DFT results

a single Sb adatom at a B step (with a triangular microfacet) of Hf(0001) by r2SCAN+rVV10 (remark: this method missed its lab check on barriers; the program warned about an electronic state; the slab's magnetism may be an artefact) → E$_{hop}$ for descent over the step (from the upper edge) 0.666 eV, energy barrier for an adatom at the upper step edge to descend by exchange with a step-edge atom 0.112 eV
lone Au adatom at a step of V(110) whose edge runs along a close-packed row by PBEsol (remark: the same calculation in r2SCAN+rVV10 missed its lab check on barriers; a lower route may have been missed) → E$_{hop}$ for descent over the step (from the upper edge) 0.642 eV, energy barrier for an adatom at the upper step edge to descend by exchange with a step-edge atom 0.436 eV
isolated Ta atom adsorbed at the B-type ledge of Pt(111) (triangular microfacet geometry) by RPBE (remark: the same calculation in r2SCAN+rVV10 missed its lab check on barriers; the adatom is metastable, as it's lower once it enters or rearranges the surface; the program warned about an electronic state) → E$_{hop}$ for descent over the step (from the upper edge) 0.849 eV, energy barrier for an adatom at the upper step edge to descend by exchange with a step-edge atom 0.087 eV, excess energy of the exchange-descent transition state over the terrace-diffusion transition state 0.129 eV